Computed values

Pd3S [Cmcm], +2% biaxial strain in the (010) plane, other dimensions held
functional: WC
near-Fermi-level density of states (DOS, window half-width ≈ 0.2 eV): 0.423 states/eV per atom

Fe2CoAlC [P4/mmm], at 1.5 GPa
functional: PBEsol
near-Fermi-level density of states (DOS, window half-width ≈ 0.2 eV): 0.927 states/eV per atom
spin polarization near EF: -34.30 %
maximum local spin moment: 0.853 Bohr magnetons
magneto-crystalline anisotropy energy per atom (positive values indicate an easy axis): -0.027 meV/atom
MAE per unit volume (positive for easy-axis anisotropy): -0.424 MJ/m³
orbital moment m_orb of the most strongly magnetic element: 0.011 Bohr magnetons

HfFeBC [P4/nmm]
functional: r2SCAN
remark: not the ground state
near-Fermi-level density of states (DOS, window half-width ≈ 0.2 eV): 0.346 states/eV per atom
spin polarization near EF: -15.92 %
maximum local spin moment: 1.858 Bohr magnetons

Nb2SnTe6 [C2/m]
functional: MS2
near-Fermi-level density of states (DOS, window half-width ≈ 0.2 eV): 0.503 states/eV per atom

Cd2SSe [P4/mmm]
functional: AM05
near-Fermi-level density of states (DOS, window half-width ≈ 0.2 eV): 0.192 states/eV per atom
average band velocity magnitude at EF: 3.246 10⁵ m/s

cubic perovskite samarium nickel oxide, starting from the Pm-3m structure
functional: SCAN
near-Fermi-level density of states (DOS, window half-width ≈ 0.2 eV): 1.333 states/eV per atom
spin polarization near EF: 99.86 %
maximum local spin moment: 5.062 Bohr magnetons

hcp Ta [P63/mmc]
functional: TPSS
near-Fermi-level density of states (DOS, window half-width ≈ 0.2 eV): 1.279 states/eV per atom
average band velocity magnitude at EF: 4.851 10⁵ m/s

TaCo7 [Fm-3m]
functional: PBEsol+SOC
near-Fermi-level density of states (DOS, window half-width ≈ 0.2 eV): 1.138 states/eV per atom
maximum local spin moment: 1.860 Bohr magnetons
largest absolute orbital contribution to an atom's magnetic moment: 0.088 Bohr magnetons